Calculations on the band of the antisymmetric N-C stretch of CH3 bonded to N (mixed with the rock of CH3 bonded to N; one mode per cell) at the reacting site after the step SiMe3(NMe2) → SiMe3* + NMe2* on W(110)-(2×1)-O with O in threefold hollows at half-monolayer coverage (supercell cross-section 1.1 nm²) with DFT (PBEsol) (remark: such values missed their lab check in r2SCAN+rVV10; the product may have lower forms) yield a harmonic vibrational wavenumber ν̃ of 996 cm-1.